DFT-r2SCAN gives strontium rhodium germanide (Sr3Rh2Ge7) in #65 a number of electrons in occupied 4d states per Rh atom of 8.4, a mean energy of the filled rhodium 4d states measured from the Fermi level of -2.88 eV, a number of electrons in occupied 4s states per Ge atom of 1.6, a mean energy of the filled germanium 4s states measured from the Fermi level of -8.32 eV, a number of electrons in occupied 4p states per Ge atom of 2.9 and a mean energy of the filled germanium 4p states measured from the Fermi level of -2.64 eV.
r2SCAN+rVV10 shifted to the HSE06 gap predicts that RbBiMgTe3 in P21/m has a computed offset of the absorption onset above the band gap of 0.27 eV, a direct absorption onset at α = 10 μm⁻¹ of 2.40 eV, a linear absorption coefficient (direct transitions, 589 nm) of 0.00 per μm and an ideal PCE at 0.5 μm absorber thickness (direct transitions only) of 15.7 %.
DFT-r2SCAN gives Y4PdZn3 intermetallic in #123 a product of resistivity and electron mean free path along the least favourable axis of 21.1 ×10⁻¹⁶ Ω m².
DFT-r2SCAN gives Cs1 Mn1 O8 Se2 in #12 a hole effective mass along the b axis of 3.3 m_e.
DFT-r2SCAN predicts that CrZn2Al in P4/mmm has a spectral reflectance R(λ) at 450 nm of 61 %, a spectral reflectance R(λ) at 550 nm of 50 %, a spectral reflectance R(λ) at 633 nm of 54 % and a spectral reflectance R(λ) at 650 nm of 53 %.
DFT-r2SCAN gives cobalt copper arsenide (CoCuAs) in #129 a Co 3d PDOS at EF (states/eV/Co atom) of 1.04, a Cu 3d PDOS at EF (states/eV/Cu atom) of 0.16, an As 4s PDOS at EF (states/eV/As atom) of 0.043 and an As 4p PDOS at EF (states/eV/As atom) of 0.42.
r2SCAN+U+rVV10 predicts that rubidium potassium tungsten chloride (Rb2KWCl8) in #2 has a net magnetization of 0.08 μB per atom.
DFT-r2SCAN gives Sr3Pt3Zn intermetallic in #63 a CIELAB lightness L* of 71, a redness (a*) of 2, a CIELAB yellow-blue coordinate b* of 4 and a metric chroma C*ab of 4.
DFT-r2SCAN gives Y2PdAg3 intermetallic in #25 a computed band gap of 0.00 eV.
DFT-r2SCAN predicts that silver platinum gallium oxide (AgPtGaO4) in #74 has a convex hull distance ΔE_hull of 46 meV atom⁻¹, an E_coh of 4.29 eV atom⁻¹, a density of 8.57 g/cm³ and a formation energy per atom including spin-orbit coupling of -1.046 eV atom⁻¹.
DFT-r2SCAN predicts that strontium platinum silicide (SrPt4Si12) in #204 has a real permittivity ε′ at 633 nm of -3.2 and an imaginary part of the dielectric constant at a wavelength of 633 nm of 10.
DFT-r2SCAN predicts that La11Cu4Al9 intermetallic in #65 has a ΔHf of -0.35 eV atom⁻¹.
DFT-r2SCAN predicts that tantalum cobalt antimonide (Ta4Co5Sb5) in #82 has an energy separation between the two highest valence bands of 0.01 eV.
r2SCAN+rVV10 predicts that C14H8N4S6 in #2 has a convex hull distance ΔE_hull of 364 meV atom⁻¹, an E_coh of 4.91 eV atom⁻¹ and a density of 1.69 g/cm³.
DFT-r2SCAN predicts that Li3CaCrN3 in R-3 has an in-plane (ab) hole effective mass of 7.2 m_e.
r2SCAN+U predicts that gallium chromium iridium oxide (GaCrIrO6) in #102 has a Bader partial charge averaged over Ga sites of 2.04 e, a Bader partial charge averaged over Cr sites of 2.02 e, a Bader partial charge averaged over Ir sites of 2.17 e and a Bader partial charge averaged over O sites of -1.04 e.